Calculated properties

Compound  Space group  Functional  Remark  Formation enthalpy [eV/atom]
SSeSn$_{4}$Te$_{6}$Zn$_{4}$  P$\bar{1}$  PET-MAD-S 1.6 (machine-learned potential)  -  -0.29
In$_{6}$Se$_{5}$  C2/m  PET-MAD-S 1.6 (machine-learned potential)  -  -0.44
Ge$_{6}$SSe$_{2}$Te$_{3}$  C2/m  LAK  doubtful: this method may have relaxed the cell to another structure than the given one  0.03
TaFeRh6  P4/mmm  mBEEF  doubtful: it includes the strain energy of another functional's geometry  -0.40